[harmonic transition-state theory on r²SCAN+rVV10//rev-vdW-DF2] dissociation of adsorbed SiH4 into adsorbed SiH3 and H on Br-precovered Mo(110) (6.2 Br atoms per nm²), surface cell area 1.12 nm² (remark: the same calculation in rev-vdW-DF2 missed its lab check on clean surfaces' barriers; an adsorbed state may be short-lived): log10 of the reverse rate constant in s⁻¹ at 300 °C, per site at unit coverages = 5.4
[LAK on r²SCAN geometries] amorphous InGaZnO4, O atom (bonded to 1 In, 1 Ga and 2 Zn; 2.91 Å from the defect) at an O vacancy holding one H (charge -1; as H on metal; the missing O was bonded to 1 In and 3 Zn; nearest metals In at 1.4 Å, Zn at 2.2 Å, Zn at 2.4 Å, Zn at 3.0 Å and In at 3.2 Å) (remark: such values missed their lab check; a learned potential made the glass; metals trap two of the electrons, and in HSE06 such forms are almost never as stable as charge +1; includes a lasting rearrangement of the glass): ¹⁷O quadrupole coupling C_Q (eQV_zz/h) = 2.91 MHz
[rev-vdW-DF2] a single Au adatom on Si(111), with one H on each top Si atom (remark: the same calculation in r2SCAN+rVV10 missed its lab check on barriers; it has partly or wholly broken a bond of the surface; the program warned about an electronic state): lowest hopping diffusion barrier = 0.576 eV
[vdW-DF2] hexafluoroacetylacetone (enol) adsorbed on bare W(110), adsorbed as the whole molecule, 0.88 per square nanometre: d_min(O_ads-W_surf) = 2.03 Å